compound, space group, case, theory, energy relative to the unstrained structure [meV/atom], direction-averaged in-plane stress σ_ip (positive for tension) [GPa]
RuCoNiAl3, P4mm, "+2% biaxial strain in the (001) plane, other dimensions held", PBEsol, 12.61, 7.913